Calculated properties

Compound	Symmetry	Case	Theory	Remark	Result
Σ5 (310)[001] symmetric tilt grain boundary in diamond-cubic Si	-	-	HSE06	from thin grains and few k-points, so it can be tenths of an eV off	calculated band gap 1.50 eV; highest occupied level relative to the bulk valence band maximum -0.22 eV; lowest empty level relative to the bulk conduction band minimum 0.14 eV
Σ7 (111) twist grain boundary in rock-salt MgO	-	-	HSE06	from thin grains and few k-points, so it can be tenths of an eV off; the two grains' band edges are offset, which narrows the gap	calculated band gap 5.50 eV; highest occupied level relative to the bulk valence band maximum 0.02 eV; lowest empty level relative to the bulk conduction band minimum -0.06 eV
GaAs	F-43m	under a constant hydrostatic pressure of 8 GPa, in shear on (111) along [11-2], other stresses relaxed, stress and strain counted from the hydrostatic state	HSE06 on r2SCAN geometries	on a coarse k-mesh that may miss the band edges	band gap (at r2SCAN's highest stress) 0.00 eV
cubic Ge	Fd-3m	under uniaxial tension along [221], all other stress components relaxed	HSE06 on r2SCAN geometries	on a coarse k-mesh that may miss the band edges	band gap (at r2SCAN's highest stress) 0.00 eV